* Bi2S3 (P2_1/m): PBEsol E_onset (α = 10 μm⁻¹) 1.804 eV, reflectance (589 nm) 45.08 %, n at 589 nm 4.945, absorption index k at 589 nm 0.823, n at 193 nm 1.003, absorption index k at 193 nm 1.606
* Al7P2Bi3Sb2 (Cm): r2SCAN average of the 4 shortest interatomic distances from the Bi site 2.714 Å
* Zr4NiSi4 (C2/m): r2SCAN mean atomic volume 17 A^3/atom
* L12 CrPt3, biaxially strained by +1.5% in the (110) plane: PBEsol orbital magnetic moment of the most magnetic element 0.163 μ_B, strain energy 9.003 meV per atom, half-trace of the in-plane stress tensor (compression negative) 6.700 GPa
* VTe2 (P63mc): MS-B86bl (remark: doubtful: it includes the strain energy of another functional's geometry) formation energy per atom -0.4 eV atom⁻¹
* Mg6Pd4ZnCdSi4 (Cm): SevenNet-l3i5 (machine-learned potential) mean atomic volume 17 A^3/atom
* ordered Ba3ZnGa0.5In1.5 (Immm): HSE06 mean atomic volume 37 A^3/atom
* CsZn4P2As (P4/mmm): MS0 (remark: doubtful: the gap is so narrow that the bands may be inverted) effective mass of electrons 0.19 m_e
* Hf2FeIn (P4/mmm): PBEsol+DMFT largest lasting magnetic moment of any d shell in the paramagnetic regime 0.355 μ_B, instantaneous d-shell moment (maximum over sites) 1.713 μ_B, quasiparticle mass renormalisation 1.185
* Cu3NiAl6 (Amm2): r2SCAN (remark: doubtful: it includes the strain energy of another functional's geometry) formation energy per atom -0.2 eV atom⁻¹
* CoCu3Al3 (R3m): EAM (force field) (remark: doubtful: it relaxed to a cell whose proportions differ from the given one's by over 8%) G_VRH 27.98 GPa, Young's modulus (Voigt–Reuss–Hill average) 76.09 GPa, c11 136.4 GPa, c12 68.44 GPa, c13 61.03 GPa, c33 159.8 GPa
* In6TeSe2S3 (P3m1), -1% uniaxial deformation along [11-20]: revPBE0 (remark: doubtful) theoretical E_g (direct) 1.326 eV
* NiIrCu6 (P4/mmm), -1% biaxial strain in the (001) plane: PBEsol theoretical E_gap 0.0 eV
* ordered Zr0.5Ti1.5Pt2InSb (C2): HSE06 (remark: doubtful) effective mass of electrons 1.27 m_e
* Rb2TeSeS4 (P1), +1.2% uniaxial strain along [001]: r2SCAN (remark: doubtful) harmonic mean of the directional hole effective masses 1.372 m_e
* PbAu2SiSe4 (I222): LAK mean atomic volume 29 A^3/atom